Calculated properties

* HfO2(-111) (monoclinic, fluorinated, F coverage 18.3 nm⁻²), C atom (bonded to 3 H and C; one of 4 alike) of intact adsorbed SiH3(NiPr2), coverage 0.76 per nm²: r2SCAN ΔSCF on r2SCAN+rVV10 geometries (remark: its lab check passed, but had no case like this; the surface is metastable, as it has a lower form; a bond of the surface opens) C 1s core-level binding energy (CLBE, from the surface's pre-adsorption vacuum level, aligned to one measured peak) 290.07 eV